First-principles data

formula & space group & system & method & ionization energy [eV] \\
\hline
tetragonal SrCaSbI & No. 123 & (110)-oriented surface, film thickness 13.2 Å & r2SCAN+D3(BJ) & 3.66 \\
monoclinic In$_{2}$AlP$_{3}$ & No. 9 & (010)-oriented surface, film thickness 7.0 Å & DFT (LDA) & 5.54 \\
SnPtS$_{2}$Se$_{2}$ & - & 2D sheet & DFT (LDA) & 5.65 \\
tetragonal hafnium oxide & - & (100)-oriented surface, film thickness 5.4 Å & DFT-PBE & 4.81 \\
rhombohedral ordered Cs$_{0.5}$K$_{0.5}$Br & No. 166 & (11$\bar{2}$0)-oriented surface, film thickness 9.9 Å & WC & 5.47 \\
platinum disulfide & - & 2D sheet & DFT-PBEsol & 6.33 \\
alpha-PbO & P4/nmm & sheet, 2 layers & rev-vdW-DF2 & 4.52 \\
ordered W$_{0.5}$Mo$_{0.5}$Se$_{2}$ & - & 2D sheet & DFT-PBEsol & 5.25 \\